According to transition-state theory on optB88-vdW//r2SCAN+rVV10, bis(cyclopentadienyl)dimethylhafnium adsorbed on a full inhibitor layer of acetylacetone (enol) (bound by Hacac + NH2* → C5H7O2* + NH3; 3.4 per nm²) on a-Si₃N₄ surface bearing 4.3 NH₂ groups and 4.3 NH groups per nm² (surface cell area 1.16 nm², p = 10 Pa) (remark: not checked against measurements; one patch of a glass that a learned potential made; the slab has a lower form; with estimated vibrations) has a log10 of the equilibrium fractional coverage by the intact molecule, ignoring reactions (250 °C) of -5.9.
At the ωB97M-V//ωB97X-D3(BJ) level, gaseous ZrH(NHMe)2 (name: hydridobis(methylamido)zirconium) (remark: not checked against measurements) shows an adiabatic electron affinity of 0.20 eV.
According to HSE06 on r2SCAN geometries, an H atom (neighbours Zn at 1.68 Å (which has 3 O), Ga at 1.95 Å (4 O); nearest O at 2.62 and 2.69 Å) at interstitial H (charge 0; as H on metal; nearest metals Zn at 1.7 Å, Ga at 2.0 Å, Zn at 3.3 Å, Zn at 3.7 Å and In at 3.7 Å) in low-density amorphous InGaZnO₄ (4.75 g/cm³) (remark: a learned potential made the glass; the structure isn't a minimum in HSE06; this form is never the stable one in HSE06) has a net s spin on the atom (in its PAW sphere) of 0.160 electrons.
According to LAK on r2SCAN geometries, an In atom (bonded to 6 O; 2.81 Å from the defect) at an O vacancy holding two H (charge +2; as one H on metal and a hydroxyl; the missing O was bonded to 2 In and 2 Zn; nearest metals Zn at 1.8 Å, Zn at 2.3 Å, In at 2.5 Å, In at 2.6 Å and Zn at 2.8 Å) in amorphous indium zinc oxide with an atomic In:Zn ratio of 1:3 (remark: such values missed their lab check, which had only other elements; a learned potential made the glass) has a quadrupole coupling C_Q of ¹¹⁵In of -198 MHz.
At the DFT-r2SCAN level, a substitutional H on an O site in amorphous gallium zinc oxide (Ga/Zn = 5/1) (+1 charge state, H–Ga bond lengths 1.70 Å and 1.74 Å, shortest H···O distance 2.65 Å) (remark: a learned potential made the glass; this method's wavenumbers just missed their lab check) shows a highest harmonic wavenumber of H of 1571 cm-1 and a Bader charge of H of -0.49 e.
At the DFT (LDA) level, YAlO₃ in its perovskite form (single-domain Pnma phase at 0 K, lattice fixed at its stress-free parameters, a ≤ b ≤ c in pseudocubic notation) shows a lowest principal static permittivity of 15.5, a middle principal static permittivity of 15.8 and a highest principal static permittivity of 17.0.
At the DFT-r2SCAN level, a regular Hf-O bond near the interface of HfO2 on Si(001) (1.7 Å into the amorphous HfO2 from interface 1, the upper (001) face of Si against HfO2, total charge 0, reaction: among the atoms of Hf-O + H2, a step that breaks Si-O and H-H and forms Si-H, O-Hf and O-H) (remark: one path at one site in one model; a more direct path may be much lower; an end point may not be fully relaxed; more than one step, with one saddle converged; the path dips below its start; not checked against measurements) shows a forward barrier of 2.33 eV.
At the HSE06 ΔSCF on r2SCAN+rVV10 geometries level, an S atom (bonded to 2 Si of the surface) of adsorbed atomic S on clean (100) surface of silicon with p(2×2) ordering of buckled dimers (coverage 0.85 × 10¹⁴ cm⁻²) (remark: its lab check passed, but had no case like this) shows a core-level S 2p3/2 binding energy (from the vacuum level of the adsorbate-free surface, calibrated to one measured line) of 166.55 eV.
According to r2SCAN+rVV10, polar orthorhombic (Pca21) ZrO2 with Ge on 6.25% of the cation sites ((111) film at -2% biaxial strain, one quasi-random Zr30Ge2O64 cell, uniform polarization reversal with the polar and spacer layers swapping roles) has a volume per cation site (at the transition state) of 33.45 Å³ and a theoretical band gap (at the transition state) of 4.5 eV.
According to r2SCAN+rVV10//rev-vdW-DF2, CH₃-covered Al-terminated γ-TiAl(110) (slab area 1.37 × 10⁻¹⁴ cm² per cell) (remark: not checked against measurements; the surface itself rearranges; at best metastable in rev-vdW-DF2; may be far too high, as forms that rebuild the surface were set aside; the slab's lower magnetic state isn't used) has a mean adsorption energy per adsorbate (negative if bound) (12.4 per nm²) of -1.59 eV.
According to rev-vdW-DF2, the band of the C-C stretch of CH bonded to two C and Hf (mixed with the rock of CH3 bonded to N; skeletal bend at Hf bonded to five C, two N and O; the lower in wavenumber of 2 such; one mode per cell) at the reacting site before the step O-Hf(C5H5)(NMe2)2* → O-HfH(C5H5)(NMe2)* + MeN=CH2 (earlier: HfCp(NMe2)3 binds at O-H and loses NMe2 as HNMe2) on α-cristobalite SiO2(101) with 4.9 single silanols per nm² (1.6 nm² cell) (remark: such values missed their lab check in r2SCAN+rVV10) has a harmonic wavenumber of 1124 cm-1.
At the r2SCAN+rVV10 level, the etch step PF3(g) → F (on 1 Ti) + PF2 (on 1 O and 1 Ti) (PF3 breaking its P-F bond) on bare anatase TiO₂(101) slab (simulation box with 1.16 nm² in-plane area) (remark: charges from the smooth valence density) shows a Bader charge of the reacting Ti atom at the transition state of 2.36 e, a Bader charge of the reacting O atom at the transition state of -1.20 e, a Bader charge of the reacting P atom at the transition state of 2.29 e and a Bader charge of the reacting F atom at the transition state of -0.73 e.
According to r2SCAN+rVV10//rev-vdW-DF2, the conversion of Ta(NH)Br₄* + H* to Ta(NH)Br₃* + HBr* on the N termination of ε-TaN(101̄1) (remark: the same calculation in rev-vdW-DF2 missed its lab check; only an estimate, as no saddle converged; the top lies below the separated reactants or products) has an activation barrier from the separately adsorbed reactants of 1.69 eV.
According to dielectric-dependent range-separated hybrid r2SCAN, free-standing puckered SnSe ML with N at one Se site (remark: one charge is never the lowest in HSE06 (negative U); such values missed their lab check) has a transition level above valence band (+1/0) of 0.59 eV, a transition level below conduction band (+1/0) of 1.60 eV, a transition level relative to the vacuum level (+1/0) of -4.49 eV, a transition level above valence band (0/-1) of 0.61 eV, a transition level below conduction band (0/-1) of 1.58 eV and a transition level relative to the vacuum level (0/-1) of -4.47 eV.
According to r2SCAN+rVV10, XeF₂(ads) on clean Cu(111) (coverage 1.14 per nm², reacted: split into Xe (unbound) and 2 × F (on Cu), 2 Xe-F bonds opened) has a shortest bond from adsorbate F to surface Cu of 2.04 Å.
According to rev-vdW-DF2, SiH2(NMe2)2 adsorbed on bare NiAl(110) (associative (non-dissociative) adsorption at 1.08 nm⁻²) (remark: the same calculation in r2SCAN+rVV10 missed its lab check) has an adsorption energy (negative if bound) of -1.84 eV.